formula, symmetry, case, theory, calculated band gap [eV]
HfTeF2, P4/mmm, -2% biaxial strain in the (001) plane, B3LYP, 0.72
InGaTeSe, Ima2, -1% uniaxial strain along [100], DFT (PBEsol), 0.00